Simulation summary

MgTiF6 [R-3]
functional: HSE06
calculated band gap: 7.05 eV

CdSe2O5 [#15]
functional: r2SCAN+rVV10
density: 4.96 g/cm³
energy above competing phases: -1 meV/atom
cohesive energy: 3.61 eV/atom